amorphous SiO2 with 4.1 F per nm², C atom (in C8H24MoN4; bonded to 3 H and N; one of 8 alike) of reacted Mo(NMe2)4 (inserted into a surface Si-O bond), coverage 0.69 per nm²; HSE06 ΔSCF on r2SCAN+rVV10 geometries (remark: its lab check passed, but had no case like this; one small patch, and a learned potential made the glass; the surface is metastable, as it has a lower form; other products may be lower); core-level C 1s binding energy (from the vacuum level of the adsorbate-free surface, calibrated to one measured line): 290.63 eV